DFT results

L12-ordered Au3Cu
functional: optB86b-vdW
⟨vF⟩: 8.376 10⁵ m/s